HSE06 predicts that the C_O–F_O complex in ferroelectric orthorhombic HfO₂ (charge +2, spin 1/2, on the O site with 3 Hf at a mean 2.10 Å and the O site with 3 Hf at a mean 2.10 Å, about C1 symmetry, nucleus: Hf with 6 O at 2.09 to 2.30 Å and 1 C at 2.23 Å, 2.23 Å from the atom with the most spin) (remark: the electron may be partly the host's own; the isotropic part lacks core polarization) has an isotropic hyperfine coupling constant of ¹⁷⁷Hf of 28.6 MHz and an axial part (A∥ − A_iso)/2 of the ¹⁷⁷Hf hyperfine tensor of 7.15 MHz.
HSE06 predicts that the Ga_Hf–N_O complex in ordered Hf₀.₅Zr₀.₅O₂ in Pc, no. 7 (polar orthorhombic phase, Hf and Zr in alternate (001) planes, charge +1, spin 1/2, on the O site with 2 Hf and 1 Zr at a mean 2.11 Å, about C1 symmetry, nucleus: Hf with 7 O at 2.08 to 2.30 Å, 3.07 Å from the atom with the most spin) (remark: the isotropic part lacks core polarization) has an isotropic hyperfine coupling constant of ¹⁷⁷Hf of 22.4 MHz and an axial part (A∥ − A_iso)/2 of the ¹⁷⁷Hf hyperfine tensor of 2.17 MHz.